Simulation summary

Within DFT (PBE), CuGaSSe (space group Cc, #9) is found to have a hole effective mass m_h* harmonically averaged over directions of 0.205 mₑ, a G_H of 32.22 GPa and an E_VRH of 83.33 GPa.
LaYLu2O6 (space group Pm, #6) (ε = +2% along [100], all other strain components zero) was studied in revPBE, where its hole effective mass m_h* harmonically averaged over directions equals 1.093 mₑ.
La4LuSc3O12 (space group P-1) (+3% shear strain between [010] and [100]) was studied in DFT (PBE), where its hole effective mass m_h* harmonically averaged over directions equals 1.112 mₑ.
Within optB88-vdW, ordered In0.8Al0.2N (space group R-3m, #166) (remark: doubtful) is found to have a hole effective mass m_h* harmonically averaged over directions of 0.675 mₑ.
Within LAK, Pb5SSe2Te2 (space group R3m, #160) (-1.2% biaxial strain parallel to (0001)) is found to have a hole effective mass m_h* harmonically averaged over directions of 0.130 mₑ.
Within DFT (LDA), cubic cesium antimonide (space group Fm-3m, #225) is found to have a hole effective mass m_h* harmonically averaged over directions of 0.564 mₑ.
AgCu7O4 (space group C2/m, #12) (+1.5% biaxial strain parallel to (001)) was studied in DFT (PBE) (remark: doubtful), where its hole effective mass m_h* harmonically averaged over directions equals 2.062 mₑ.
Within DFT (PBEsol), ordered Ta0.5Nb0.5N (space group Imm2, #44) is found to have a hole effective mass m_h* harmonically averaged over directions of 0.158 mₑ, a G_H of 259.8 GPa, an E_VRH of 625.1 GPa, a Poisson's ratio from the Hill-averaged bulk and shear moduli of 0.203 and an aggregate compressional wave velocity V_P of 7.699 km s⁻¹.